NpHI2 in Cm | r2SCAN+rVV10 | E_above_hull 0.0 meV per atom | E_coh 3.76 eV atom⁻¹ | density ρ 7.26 g/cm³ | formation enthalpy with spin-orbit coupling -1.159 eV atom⁻¹